Calculated properties

1. monoclinic ZrO2 (P21/c), Cd on Zr's site, net spin 1 μB at charge -1 and 0 μB at charge -2: r2SCAN (remark: one charge is never the lowest (negative U); such values missed their lab check) effective phonon energy (charge -1, along the -1/-2 configuration coordinate) 28 meV, relaxation energy (charge -2, from the geometry of charge -1) 0.92 eV, Huang Rhys factor (charge -2, from the geometry of charge -1) 22, effective phonon energy (charge -2, along the -1/-2 configuration coordinate) 35 meV, emission width at 0 K (electron capture at charge -1) 0.54 eV
2. α-Al₂O₃, substitutional Sc on the Al site, spin state with total moment 1 μB for defect charge +1 and 0 μB for defect charge 0: HSE06 (remark: such values missed their lab check) effective phonon energy (charge +1, along the +1/0 configuration coordinate) 46 meV, relaxation energy (charge 0, from the geometry of charge +1) 1.69 eV, Huang Rhys factor (charge 0, from the geometry of charge +1) 25, effective phonon energy (charge 0, along the +1/0 configuration coordinate) 59 meV, emission width at 0 K (electron capture at charge +1) 0.82 eV
3. A-type La₂O₃, substitutional Ni on the La site, spin state with total moment 6 μB for defect charge +3 and 5 μB for defect charge +2: HSE06 (remark: the same atoms are lower as another defect; the spin is unsure; such values missed their lab check) effective phonon energy (charge +3, along the +3/+2 configuration coordinate) 22 meV, relaxation energy (charge +2, from the geometry of charge +3) 1.10 eV, Huang Rhys factor (charge +2, from the geometry of charge +3) 37, effective phonon energy (charge +2, along the +3/+2 configuration coordinate) 25 meV, emission width at 0 K (electron capture at charge +3) 0.46 eV
4. monoclinic HfO2 (P21/c), Ba on Hf's site next to interstitial H, net spin 1 μB at charge 0 and 0 μB at charge -1, in a metastable form at charge -1: r2SCAN (remark: one charge is never the lowest (negative U); such values missed their lab check) effective phonon energy (charge 0, along the 0/-1 configuration coordinate) 17 meV, relaxation energy (charge -1, from the geometry of charge 0) 1.45 eV, Huang Rhys factor (charge -1, from the geometry of charge 0) 60, effective phonon energy (charge -1, along the 0/-1 configuration coordinate) 21 meV, emission width at 0 K (electron capture at charge 0) 0.52 eV
5. tetragonal SrTiO₃ (I4/mcm, no. 140), substitutional Mg on the Ti site, spin magnetic moments of 0 and 1 μB in charge states 0 and -1, respectively, metastable in charge state -1: HISS (remark: one charge is never the lowest (negative U); one vibration describes it poorly; depends on the cell's size; may include a distortion of the host itself; such values missed their lab check) effective phonon energy (charge 0, along the 0/-1 configuration coordinate) 72 meV, effective phonon energy (charge -1, along the 0/-1 configuration coordinate) 33 meV
6. ceria (CeO2) (Fm-3m), Sc on Ce's site, net spin 1 μB at charge 0 and 0 μB at charge -1: DD-r²SCAN (remark: such values missed their lab check) effective phonon energy (charge 0, along the 0/-1 configuration coordinate) 31 meV, relaxation energy (charge -1, from the geometry of charge 0) 1.44 eV, Huang Rhys factor (charge -1, from the geometry of charge 0) 39, effective phonon energy (charge -1, along the 0/-1 configuration coordinate) 34 meV, emission width at 0 K (electron capture at charge 0) 0.57 eV
7. zinc-blende ZnS (F-43m), P on S's site, net spin 1 μB at charge +2 and 0 μB at charge +1: r2SCAN (remark: one charge is never the lowest (negative U); the spin is unsure; one charge would lose its carrier to a band; such values missed their lab check) effective phonon energy (charge +2, along the +2/+1 configuration coordinate) 11 meV, relaxation energy (charge +1, from the geometry of charge +2) 0.54 eV, Huang Rhys factor (charge +1, from the geometry of charge +2) 28, effective phonon energy (charge +1, along the +2/+1 configuration coordinate) 17 meV, emission width at 0 K (electron capture at charge +2) 0.26 eV
8. zircon-type HfSiO₄, substitutional Ti on the Hf site, spin state with total moment 1 μB for defect charge +1 and 0 μB for defect charge 0: HISS (remark: such values missed their lab check) effective phonon energy (charge +1, along the +1/0 configuration coordinate) 33 meV, relaxation energy (charge 0, from the geometry of charge +1) 1.73 eV, Huang Rhys factor (charge 0, from the geometry of charge +1) 44, effective phonon energy (charge 0, along the +1/0 configuration coordinate) 35 meV, emission width at 0 K (electron capture at charge +1) 0.62 eV
9. ordered Hf₀.₅Zr₀.₅O₂ (Pc, no. 7), substitutional Sc on the Hf site, spin state with total moment 1 μB for defect charge 0 and 0 μB for defect charge -1: DD-r²SCAN (remark: the same atoms are lower as another defect; such values missed their lab check) effective phonon energy (charge 0, along the 0/-1 configuration coordinate) 32 meV, relaxation energy (charge -1, from the geometry of charge 0) 1.35 eV, Huang Rhys factor (charge -1, from the geometry of charge 0) 34, effective phonon energy (charge -1, along the 0/-1 configuration coordinate) 35 meV, emission width at 0 K (electron capture at charge 0) 0.57 eV
10. As1 Ga1, substitutional C on the As site neighboring an As-site vacancy, spin state with total moment 1 μB for defect charge +1 and 0 μB for defect charge 0: HISS (remark: one charge is never the lowest (negative U); one vibration describes it poorly; such values missed their lab check) effective phonon energy (charge +1, along the +1/0 configuration coordinate) 10 meV, Huang Rhys factor (charge 0, from the geometry of charge +1) 55, effective phonon energy (charge 0, along the +1/0 configuration coordinate) 12 meV, emission width at 0 K (electron capture at charge +1) 0.13 eV